HISS gives near-interfacial V_O defect with one S atom added, a-HfO2 on a-InGa3Zn2O8 (0.7 Å into the a-InGa3Zn2O8 from interface 1) (remark: one site in one model; shallow levels aren't counted; includes a wider rearrangement of the stack; a more oxidized form may be more stable) a q(EF = E_VBM), a-InGa3Zn2O8 of 6 e.
PBEsol on r2SCAN+rVV10 geometries predicts that (0001)-oriented wurtzite Al0.86Sc0.14N between short-circuited nitrogen-terminated VN(111) electrodes (single-domain film of 8 cation layers, zigzag-chain ordering of the minority cation, abrupt interfaces, rocksalt VN coherently strained to the film) (remark: not checked against measurements; an electrode reconstructed) has an E⊥ in the film (normal to the film plane, negative if opposing P) of 0.8 MV/cm.
RPBE on r2SCAN geometries predicts that the recoil ejection of AlF from the surface of α-Al2O3(0001), initially bare, with O replaced by 2 F at 5.1 per nm² (Al at z_top − 1.15 Å (z_top = highest atom), AlF kicked as one unit along the outward normal, bonded to the surface via 2 Al-O and 2 Al-F, A = 1.37 nm², T = 0 K) (remark: not checked against measurements) has an unrelaxed removal energy of neutral AlF (all atoms fixed) of 9.95 eV.
ωB97X-D3(BJ) predicts that the gas-phase abstraction Sc(Me-amd)3 + H → Sc(CH3NC(CH3)NCH2)(Me-amd)2 + H2 (Me-amd: N,N'-dimethylacetamidinate) has a first reactant's reacting C–H bond length of 1.11 angstrom, a Mayer bond order (MBO) of the reactive C–H bond in the first reactant of 0.95, an atomic charge of Sc in the first reactant from Hirshfeld population analysis of 0.50 e and a first-reactant Hirshfeld net charge on the reacting C of -0.06 e.
RPBE//rev-vdW-DF2 gives H2* on dmpd-precovered Ru(10-15) (1.8 dmpd/nm²) (1.69 nm² cell, dmpd: 2,4-dimethylpentadienyl) (remark: the same calculation in rev-vdW-DF2 missed its lab check on clean surfaces; an adsorbed state may be short-lived; it may split as it lands; the clean surface's cell may differ in width) an E_ads − E_ads(clean surface), positive if weaker of 0.10 eV.
r2SCAN gives interstitial Sb in amorphous TiB2 (initially placed in the largest voids and relaxed, averaged over sites) (remark: this method missed its lab check; a learned potential made the glass; an estimate, as the glass settled further at some sites; the glass settled further at some sites; other atoms move most in some hops; single hops understate the barrier to diffusion) a solution energy at the saddle point of the lowest-barrier hop, relative to bulk Sb of 5.27 eV.
r2SCAN gives an O atom (of a hydroxyl; neighbours Ga at 1.99 Å (which has 5 O), In at 2.25 Å (6 O), In at 2.28 Å (6 O); H at 1.008 Å; 1.01 Å from the defect) at interstitial H (charge +1; as a hydroxyl; nearest metals In at 2.6 Å, In at 2.6 Å, Ga at 2.6 Å, Ga at 2.7 Å and In at 3.0 Å) in a-InGaZnO (In:Ga:Zn = 3:2:1) (remark: not checked against measurements; a learned potential made the glass; without the cell's charged background, about 0.2 eV higher per unit of positive charge; with the core hole its sign may differ) an initial-state O 1s core-level binding energy shift relative to the O average in the defect-free film of 0.82 eV and an initial-state O 1s core-level shift (CLS) from the same atom's binding energy in the pristine structure of 1.58 eV.
harmonic transition-state theory on optB88-vdW//rev-vdW-DF2 predicts that N2O* → N2* + O* on Mo(110) precovered with 1.7 C6H6/nm² (surface cell area 1.75 nm²) (remark: the same calculation in rev-vdW-DF2 missed its lab check on clean surfaces' barriers; an adsorbed state may be short-lived; it may split as it lands) has a 200 °C forward rate constant, log10(k/s⁻¹) of 13.0, a 300 °C forward rate constant, log10(k/s⁻¹) of 13.1 and a 400 °C forward rate constant, log10(k/s⁻¹) of 13.1.
r2SCAN gives Si on Hf's site near the interface of monoclinic HfO2(001) on amorphous SiO2 (5.8 Å into the monoclinic HfO2 layer from interface 1, 7-fold coordinated by O) (remark: one site in one model; includes a wider rearrangement of the stack; involves a charge at which the stack's own anions bond to each other; its depth differs with its charge; the same calculation in HSE06 missed its lab check) an effective U for charge state +1 of -0.30 eV.
rev-vdW-DF2 predicts that an ordered monolayer of the phosphonic acid C6H7O3P (R-PO(OH)2 → RPO3H* + ½ H2, R = phenyl) on pristine (110) facet of Nb (3.72 molecules/nm², 2 per cell) (remark: this kind of calculation missed its lab check; such tilts were far too large; a ring has leant over, and binds through its carbons; a proton has passed between the heads, so the equation gives their average form) has an average chain tilt angle with respect to the surface normal of 69.5 deg.
HISS gives an N vacancy plus O close to the interface between Si3N4 and a polar face of GaN (1.4 Å from the N-face GaN (000-1) interface (interface 2) into the amorphous Si3N4) (remark: one site in one model; the same calculation in HSE06 missed its lab check) a thermodynamic charge-state transition energy (+1/-1) from the valence band top of GaN of 2.81 eV.
r2SCAN predicts that an O atom (bonded to 1 In, 1 Ga and 1 Zn; 2.66 Å from the defect) at interstitial H (charge -1; as H on metal; nearest metals Zn at 1.7 Å, Zn at 1.8 Å, Zn at 1.9 Å, Ga at 3.5 Å and In at 3.5 Å) in a-InGaZnO (In:Ga:Zn = 2:1:3) (remark: such values missed their lab check; a learned potential made the glass; usually not the lowest form at this charge; includes a lasting rearrangement of the glass) has a ¹⁷O quadrupolar coupling constant C_Q of 4.97 MHz and an electric-field-gradient (EFG) asymmetry η of 0.12.